DFT results

r²SCAN+rVV10 predicts that P42/nmc tetragonal Hf<sub>0.5</sub>Zr<sub>0.5</sub>O<sub>2</sub> containing 6.25% gallium and 6.25% phosphorus on the metal sites (stress-free, one quasi-random Hf14Zr14Ga2P2O64 cell) (remark: not checked against measurements; the tetragonal cell is distorted, and is tetragonal only on average) has a direction-averaged optical permittivity of 4.71.
DD-RSH-CAM predicts that a bismuth substitutional on boron in cubic BAs (F-43m, No. 216) (remark: spin-orbit coupling matters here, and is left out) has a transition level ε(2+/1+) measured from the VBM of 0.64 eV, a transition level ε(2+/1+) measured down from the CBM of 1.16 eV, a transition level ε(1+/0) measured from the VBM of 1.10 eV and a transition level ε(1+/0) measured down from the CBM of 0.70 eV.
r²SCAN gives Re on Mo's site next to a vacancy of S in 2H-MoS2 (P63/mmc) (2H polytype, at the measured lattice, charge +1) (remark: such values missed their lab check, which had only other elements) an initial-state S 2p BE shift vs. pristine bulk (one atom at 2.5 Å from the defect center, lower-valued of 2 distinct environments there) of 0.59 eV, a mean S 2p BE shift vs. defect-free bulk in the initial-state approximation (2 atoms 2.5 Å from the defect centre, higher-valued of 2 groups at this distance) of 0.65 eV, an initial-state Mo 3d core-level binding-energy shift relative to the perfect crystal, averaged over 2 atoms 2.5 Å from the defect center of 0.51 eV, an average initial-state S 2p core-level shift (CLS, binding-energy scale) from pristine bulk for 2 atoms in the shell 3.3 Å from the defect center, lower in value of the shell's 2 environments of 0.41 eV, a mean S 2p BE shift vs. defect-free bulk in the initial-state approximation (2 atoms 3.3 Å from the defect centre, higher-valued of 2 groups at this distance) of 0.71 eV and an initial-state Mo 3d core-level binding-energy shift relative to the perfect crystal, averaged over 2 atoms 3.4 Å from the defect center of 0.48 eV.
DD-PBE0 predicts that interstitial H in amorphous InGaZnO4 (cooled at 3 K/ps) (168-atom sample no. 6) (remark: a learned potential made the glass; the activation energy is too high, to judge by measurements) has a macroscopic migration barrier, highest saddle on the easiest long-range path minus deepest-site energy, q = +1 of 1.35 eV.
ωB97X-D3(BJ) predicts that the ligand-exchange reaction IrF<sub>6</sub> + Al(N(CH<sub>3</sub>)<sub>2</sub>)3 → Ir(N(CH<sub>3</sub>)<sub>2</sub>)F<sub>5</sub> + Al(N(CH<sub>3</sub>)<sub>2</sub>)2F in the gas phase (remark: spin-contaminated) has an Ir-N distance (new bond, first product) of 1.94 Å, an Ir–N Mayer bond order in the first product (new bond) of 0.92 and a charge on Ir in the first product from Hirshfeld population analysis of 0.67 e.
DD-PBE0 on HSE06 geometries gives Re on Al's site in alpha-Al2O3 (R-3c) (charge +2, spin 1, about C1 symmetry) a combined contribution of all aluminum atoms to the net spin magnetisation of 0.04 electrons, a combined contribution of all oxygen atoms to the net spin magnetisation of 0.47 electrons and a combined contribution of all rhenium atoms to the net spin magnetisation of 1.48 electrons.
r²SCAN+rVV10 gives a C atom (in C2F3O2; bonded to 2 O and C) of reacted CF3COOH (split into C2F3O2 (on Hf) and H (on O)) on bare monoclinic-phase HfO<sub>2</sub> (-111) substrate (coverage 0.76 per nm²) (remark: other products may be lower) a length of the shortest carbon–oxygen bond of 1.24 Å, a maximum C–O bond length of 1.26 Å, a C–C bond length of 1.55 Å and a vertical distance above the highest heavy atom of the adsorbate-free surface of 1.3 Å.
PBEsol on HSE06 geometries gives Hf on Al's site next to Zn on Al's site in wurtzite AlN (P63mc) (charge -1, spin 1/2, about Cs symmetry, nucleus: Al with 4 N at 1.87 to 1.90 Å, 5.28 Å from the atom with the most spin) (remark: rough, as it's sensitive to the k-mesh; the isotropic part lacks core polarization) a ²⁷Al Fermi contact coupling A<sub>iso</sub> of 26.7 MHz and a ²⁷Al anisotropic hyperfine constant b (A∥ = a + 2b) of 0.75 MHz.